Computed values

When the (112̄0) face of Al₃As₂P [P3m1, #156] (4.0-Å-thick slab) is calculated with HSEsol, the theoretical electronic band gap is 2.76 eV.
When AlCu [P6̄m2, #187] is calculated with DFT (r2SCAN), the average DOS within approximately ±0.2 eV of the Fermi level is 0.217 states/eV per atom.
We ran PBE+D3(BJ) on a neutral titanium vacancy in MoS₃SeTi [P3m1, #156] (24-site supercell) (remark: doubtful) and found that its average DOS within approximately ±0.4 eV of the Fermi level is 0.139 states/eV per atom.
We ran PBEsol0 on a neutral Sn vacancy (next to 6 S) in TiSn3S7Se [Cm] (24-atom cell) and found that its theoretical widest band gap in the vicinity of the Fermi level is 2.152 eV and its theoretical E_gap (HOMO-LUMO) is 2.152 eV.
When the (1 1 0) face of ordered W₀.₅Mo₀.₅Si₂ [C2/m, #12] (8.9-Å-thick slab) is calculated with AM05, the average DOS within approximately ±0.2 eV of the Fermi level is 0.455 states/eV per atom.
We ran SevenNet-l3i5 (machine-learned potential) on KNaBi2Hf4O12 [Pmm2] (remark: doubtful: the cell and its end members may not have kept one structure) and found that its ΔH_mix relative to KBiHf₂O₆ (Amm2) and NaBiHf₂O₆ (Amm2) is 0.297 meV per atom.
We ran PBE+D3(BJ) on a neutral H interstitial in HfTe2 [P-3m1] (27-atom cell) and found that its average DOS within approximately ±0.4 eV of the Fermi level is 0.276 states/eV per atom.
We ran DFT (r2SCAN) on C₅MoNbSi₃ [Cm, #8] and found that its ρ is 4.752 g/cc, its mean distance to the closest neighbouring atom is 1.916 Å, its lattice parameter a is 16.70 Å, its unit cell dimension b is 3.105 Å, its unit cell dimension c is 4.675 Å and its lattice parameter β (conventional cell) is 106.1 degrees.